{"compound": "HfSe3", "space_group": "P2_1/m", "system": "neutral V_Se defect, site 2e at 0.05 0.25 0.83, Se-rich", "method": "r2SCAN+rVV10", "defect formation energy [eV]": 0.46}
{"compound": "Zr2CuSi4", "space_group": "Cmcm", "system": "neutral V_Si defect, site 4c at 0 0.48 0.25, Si-rich", "method": "r2SCAN", "defect formation energy [eV]": 1.37}
{"compound": "Pd3Bi2S2", "space_group": "C2/m", "system": "neutral V_Pd defect, site 4g at 0 0.22 0, Pd-rich", "method": "r2SCAN", "defect formation energy [eV]": 0.90}
{"compound": "chalcopyrite MgGeAs2", "system": "neutral V_As defect, As-rich", "method": "r2SCAN", "defect formation energy [eV]": 2.36}
{"compound": "Gd5Lu3O12", "space_group": "I2_12_12_1", "system": "neutral V_Gd defect, site 4b at 0.25 0.97 0, Gd-rich", "method": "r2SCAN", "defect formation energy [eV]": 13.23}
{"compound": "WMo3", "space_group": "R-3m", "system": "neutral V_W defect, W-rich", "method": "r2SCAN", "defect formation energy [eV]": 3.33}
{"compound": "InAlP2", "space_group": "I-42d", "system": "neutral In vacancy, In-rich", "method": "r2SCAN", "defect formation energy [eV]": 4.83}
{"compound": "CrP2O7", "space_group": "P2_1", "system": "neutral V_O defect, site 2a at 0.28 0.14 0.01, O-rich", "method": "r2SCAN+U", "defect formation energy [eV]": 1.39}
{"compound": "BaIr2In9", "space_group": "P6/mmm", "system": "neutral V_In defect, site 6m at 0.21 0.41 0.5, In-rich", "method": "r2SCAN", "defect formation energy [eV]": 0.99}
{"compound": "Sc4S", "space_group": "R-3m", "system": "neutral V_S defect, S-rich", "method": "r2SCAN", "defect formation energy [eV]": 4.50}
{"compound": "La2RuRh3Si4", "space_group": "P-4m2", "system": "neutral V_Si defect, site 2g at 0 0.5 0.62, Si-rich", "method": "r2SCAN", "defect formation energy [eV]": 2.90}
{"compound": "Ba2Pt", "space_group": "R-3m", "system": "neutral V_Pt defect, Pt-rich", "method": "r2SCAN+rVV10", "defect formation energy [eV]": 1.76}
{"compound": "VPd6Cu", "space_group": "P4/mmm", "system": "neutral v_Pd defect, site 1c at 0.5 0.5 0, Pd-rich", "method": "r2SCAN", "defect formation energy [eV]": 1.42}
{"compound": "alpha-CaF2", "system": "neutral V_Ca defect, Ca-rich", "method": "r2SCAN", "defect formation energy [eV]": 15.10}
{"compound": "NiAs-type PtSb", "system": "neutral V_Sb defect, Sb-rich", "method": "r2SCAN", "defect formation energy [eV]": 1.51}
{"compound": "chalcopyrite BeGeP2", "system": "neutral V_Be defect, Be-rich", "method": "r2SCAN", "defect formation energy [eV]": 3.69}
{"compound": "ZnIn2SnP4", "space_group": "I-42m", "system": "neutral V_In defect, In-rich", "method": "r2SCAN", "remark": "ends as P on In's site beside a vacancy of P", "defect formation energy [eV]": 3.37}
{"compound": "Fe3Al2Ge", "space_group": "P63/mmc", "system": "neutral Fe vacancy, Fe-rich", "method": "r2SCAN", "defect formation energy [eV]": 1.31}
{"compound": "TiPt8", "space_group": "I4/mmm", "system": "neutral V_Ti defect, Ti-rich", "method": "r2SCAN", "defect formation energy [eV]": 4.88}
{"compound": "Sc9Te2", "space_group": "Cmc2_1", "system": "neutral V_Te defect, site 8b at 0.25 0.37 0.99, Te-rich", "method": "r2SCAN", "defect formation energy [eV]": 4.09}
{"compound": "rhombohedral BaBiO3", "system": "neutral V_Bi defect, site 3a at 0 0 0, Bi-rich", "method": "r2SCAN", "defect formation energy [eV]": 3.69}
{"compound": "Cs4ICl3", "space_group": "Cmmm", "system": "neutral V_Cs defect, site 4g at 0.23 0 0, Cs-rich", "method": "r2SCAN+rVV10", "defect formation energy [eV]": 4.63}
{"compound": "Li2CdPb", "space_group": "Fm-3m", "system": "neutral V_Pb defect, Pb-rich", "method": "r2SCAN", "defect formation energy [eV]": 1.00}
{"compound": "K2Mn2C12O12·2H2O", "space_group": "P21/c", "system": "neutral H vacancy, site 4e at 0.42 0.25 0.52, H-rich", "method": "r2SCAN+rVV10", "defect formation energy [eV]": 1.04}
{"compound": "Ti3Ge", "space_group": "I-4", "system": "neutral V_Ti defect, site 8g at 0.18 0.72 0.49, Ti-rich", "method": "r2SCAN", "defect formation energy [eV]": 2.59}
{"compound": "Ba6In5N", "space_group": "R-3c", "system": "neutral V_In defect, site 12c at 0 0 0.19, In-rich", "method": "r2SCAN", "defect formation energy [eV]": 1.46}
{"compound": "RuSiP3O11", "space_group": "R-3c", "system": "neutral V_Si defect, Si-rich", "method": "r2SCAN", "defect formation energy [eV]": 10.84}
{"compound": "SrMn2Sb2", "space_group": "P-3m1", "system": "neutral V_Sr defect, Sr-rich", "method": "r2SCAN+rVV10", "defect formation energy [eV]": 3.52}
{"compound": "inverse spinel Zn2SnO4", "space_group": "P4_122", "system": "neutral V_Sn defect, Sn-rich", "method": "r2SCAN", "defect formation energy [eV]": 9.55}
{"compound": "HfSnS3", "space_group": "Pnma", "system": "neutral V_Sn defect, Sn-rich", "method": "r2SCAN+rVV10", "defect formation energy [eV]": 2.59}
{"compound": "cubic perovskite ScRh3B", "system": "neutral V_Sc defect, Sc-rich", "method": "r2SCAN", "defect formation energy [eV]": 5.66}
{"compound": "La4Cu6MnS10", "space_group": "P-1", "system": "neutral La vacancy, site 2i at 0.22 0.43 0.67, La-rich", "method": "r2SCAN", "defect formation energy [eV]": 7.09}